Computed values

| Compound | Symmetry | System | Method | Remark | Result |
|---|---|---|---|---|---|
| Ti2Sn | P6_3/mmc | - | PET-MAD-S 1.6 (machine-learned potential) | - | lowest zone-centre optic mode frequency (negative when imaginary) 108.9 cm-1 |
| TaIrTiAl | F-43m | - | r2SCAN | not the ground state | magnetic moment 0.7 μB per atom |
| Al2STe2 | Imm2 | - | HSE06 | - | K_0 23 GPa |
| CrNi2Ag | P4/mmm | 10 GPa | HSE06 | - | lowest zone-centre optic mode frequency (negative when imaginary) 112.6 cm-1 |
| TiZrCrMo3 | R3m | - | HISS | - | K_0 215 GPa |
| TeS2 | P-3m1 | (0001) in-plane biaxial strain of +3% | LDA | - | calculated bandgap 0.0 eV |
| Ba2MgF6 | I4/mmm | (001) in-plane biaxial strain of +1.5% | B1WC | - | calculated direct band gap 8.657 eV |
| MoRu2 | I4/mmm | - | HISS+SOC | - | density of states N(E) averaged over approximately E_F ± 0.2 eV 1.007 states/eV per atom; average band velocity magnitude at E_F 4.879 10⁵ m/s |
| Sr3AuN | Pm-3m | - | PBEsol | without LO-TO splitting | ω_max(Γ) 233 cm-1 |
| YbAg2Si2 | Fmmm | - | optB88-vdW | 4f levels left out | calculated bandgap 0.0 eV |
| Mg2Ni4As3P | Amm2 | - | PET-OMat-S (machine-learned potential) | - | formation enthalpy -0.3 eV/atom |
| V4Rh4Zn3In | I4mm | - | r2SCAN | doubtful: the cell and its end members may not have kept one structure | ΔE_mix vs. P4/nmm VRhZn and P4/nmm VRhIn 34.85 meV atom⁻¹ |